DFT results

With optB88-vdW on rev-vdW-DF2 geometries, we obtain for an ordered monolayer of the sulfonic acid C12H26O3S (R-SO3H → RSO3* + H*, R = dodecyl, H* on a surface anion) on unmodified HfO2(-111) in the monoclinic phase (4.58 molecules per nm², 2 per cell) (remark: this kind of calculation missed its lab check; such changes were mostly too negative) a Φ_coated − Φ_uncoated (step in E_vac at zero band bending) of -0.71 eV.
With optB88-vdW on rev-vdW-DF2 geometries, we obtain for an ordered monolayer of the phosphonic acid C8H19O3P (R-PO(OH)2 → RPO3* + H2, R = octyl) on adsorbate-free Cu(111) surface (5.21 molecules per nm², 2 per cell) (remark: this kind of calculation missed its lab check; such changes were mostly too negative; noisy by about 0.05 eV; includes a rearrangement of the surface) a ΔΦ of -0.50 eV.
With rev-vdW-DF2, we obtain for an ordered monolayer of the carboxylic acid C13H26O2 (R-COOH → RCOO* + ½ H2, R = dodecyl) on bare TiN(100) surface (4.48 molecules per nm², 2 per cell) (remark: this kind of calculation missed its lab check; such changes were mostly too negative) a ΔΦ of 0.08 eV.
With optB88-vdW on rev-vdW-DF2 geometries, we obtain for an ordered monolayer of the thiol C2H6S (R-SH → RS* + ½ H2, R = ethyl) on bare W(110) (4.72 molecules per nm², 1 per cell) (remark: this kind of calculation missed its lab check; such changes were mostly too negative; noisy by about 0.05 eV) a ΔΦ of -2.07 eV.
Calculations on an ordered monolayer of the phosphonic acid C12H27O3P (R-PO(OH)2 → RPO3H* + H*, R = dodecyl, H* on a surface anion) on pristine (0001) face of the α polymorph of Al2O3 (3.41 molecules per nm², 2 per cell) with r2SCAN+rVV10 on rev-vdW-DF2 geometries (remark: this kind of calculation missed its lab check; such changes were mostly too negative; protons moved, so the layer isn't quite the equation's product; includes a rearrangement of the surface) yield a Φ_coated − Φ_uncoated (step in E_vac at zero band bending) of -0.55 eV.
With BEEF-vdW on rev-vdW-DF2 geometries, we obtain for an ordered monolayer of the phosphonic acid C12H11O3P (R-PO(OH)2 → RPO3H* + ½ H2, R = biphenyl-4-yl) on adsorbate-free Mo(110) surface (4.77 molecules per nm², 2 per cell) (remark: this kind of calculation missed its lab check; such changes were mostly too negative) a ΔΦ of -2.26 eV.
With rev-vdW-DF2, we obtain for an ordered monolayer of the amine C10H6F17N (R-NH2 → RNH2*, R = 1H,1H,2H,2H-perfluorodecyl) on bare Cu2O(111) surface (3.23 molecules per nm², 1 per cell) (remark: this kind of calculation missed its lab check; such changes were mostly too negative; a non-stoichiometric surface may be more stable; includes a rearrangement of the surface) a Φ_coated − Φ_uncoated (step in E_vac at zero band bending) of -1.77 eV.
With BEEF-vdW on rev-vdW-DF2 geometries, we obtain for an ordered monolayer of the phosphonic acid C2H7O3P (R-PO(OH)2 → RPO3H* + ½ H2, R = ethyl) on adsorbate-free Ru(0001) surface (3.97 molecules per nm², 1 per cell) (remark: this kind of calculation missed its lab check; such changes were mostly too negative) a ΔΦ of -2.35 eV.
With optB88-vdW on rev-vdW-DF2 geometries, we obtain for an ordered monolayer of the silanetriol C10H7F17O3Si (O-H* + R-Si(OH)3 → O-Si(OH)2R* + H2O, R = 1H,1H,2H,2H-perfluorodecyl) on α-quartz SiO2(0001) with 9.7 geminal silanols per nm² (2.44 molecules per nm², 1 per cell) (remark: this kind of calculation missed its lab check; such changes were mostly too negative; the silanes aren't cross-linked) a Φ_coated − Φ_uncoated (step in E_vac at zero band bending) of 0.88 eV.
With optB88-vdW on rev-vdW-DF2 geometries, we obtain for an ordered monolayer of the alkene C14H12 (Si-H* + R-CH=CH2 → Si-CH2CH2R*, R = biphenyl-4-yl) on hydrogen-terminated silicon (100) 2×1 surface with one hydrogen atom on every dimer atom (3.38 molecules per nm², 2 per cell) (remark: this kind of calculation missed its lab check; such changes were mostly too negative) a Φ_coated − Φ_uncoated (step in E_vac at zero band bending) of -0.57 eV.
With r2SCAN+rVV10 on rev-vdW-DF2 geometries, we obtain for an ordered monolayer of the thiol C12H23F3S (R-SH → RS* + H*, R = 12,12,12-trifluorododecyl, H* on a surface anion) on bare monoclinic WO3(001) (3.69 molecules per nm², 2 per cell) (remark: this kind of calculation missed its lab check; such changes were mostly too negative; protons moved, so the layer isn't quite the equation's product) a Φ_coated − Φ_uncoated (step in E_vac at zero band bending) of 0.13 eV.
With optB88-vdW on rev-vdW-DF2 geometries, we obtain for an ordered monolayer of the thiol C11H25NS (R-SH → RS* + ½ H2, R = 11-aminoundecyl) on bare Au(111) (3.92 molecules per nm², 2 per cell) (remark: this kind of calculation missed its lab check; without the metal adatoms that real thiolates bind; such changes were mostly too negative; noisy by about 0.05 eV; without the herringbone reconstruction) a ΔΦ of -1.12 eV.
Calculations on an ordered monolayer of the aminosilane C14H16F17NSi (O-H* + R-SiMe2(NMe2) → O-SiMe2R* + HNMe2, R = 1H,1H,2H,2H-perfluorodecyl) on β-Si3N4(0001) with 6.0 OH and 6.0 NH per nm² (2 molecules per nm², 1 per cell) with r2SCAN+rVV10 on rev-vdW-DF2 geometries (remark: this kind of calculation missed its lab check; such changes were mostly too negative) yield a Φ_coated − Φ_uncoated (step in E_vac at zero band bending) of -0.11 eV.
With BEEF-vdW on rev-vdW-DF2 geometries, we obtain for an ordered monolayer of the carboxylic acid C3H6O2 (R-COOH → RCOO* + H*, R = ethyl, H* on a surface anion) on clean TiO2 anatase (101) (2.58 molecules per nm², 1 per cell) (remark: this kind of calculation missed its lab check; such changes were mostly too negative) a Φ_coated − Φ_uncoated (step in E_vac at zero band bending) of -1.48 eV.